First-principles data

## AgAu3Hg4Te4I4 (space group Pm)
r2SCAN0 results
remark: doubtful: it includes the strain energy of another functional's geometry
energy of mixing from AgHgTeI and AuHgTeI in the Pmma structure: -10.61 meV/atom